DFT results

Within HSE06 ΔSCF on r2SCAN geometries, a substitutional N impurity at the O site complexed with a substitutional Sr impurity at the Zr site in monoclinic ZrO2 (charge +3, on the O site with 3 Zr at 2.05 to 2.16 Å, atom: Sr with 9 O at 2.20 to 3.12 Å and 1 N at 2.72 Å, part of the defect) (remark: such values missed their lab check, which had only other elements) is found to have a ΔE_B(Sr 3d) relative to Sr_Zr (q = -2) of 3.02 eV.